DFT results

non-crystalline InGaZnO4, H atom (of a hydroxyl; nearest O at 0.969 and 2.47 Å; its O has Zn at 2.08 Å (which has 4 O), In at 2.22 Å (6 O), Zn at 2.26 Å (5 O)) at interstitial H (charge -1; as a hydroxyl; nearest metals Zn at 2.4 Å, Zn at 2.5 Å, In at 2.6 Å, Zn at 3.0 Å and Ga at 3.4 Å) / LAK on r²SCAN geometries (remark: such values missed their lab check, which had only other elements; a learned potential made the glass; metals trap two of the electrons, and in HSE06 such forms are almost never as stable as charge +1) / ²H quadrupole coupling constant C_Q: 0.296 MHz / asymmetry parameter of the nuclear quadrupole interaction: 0.04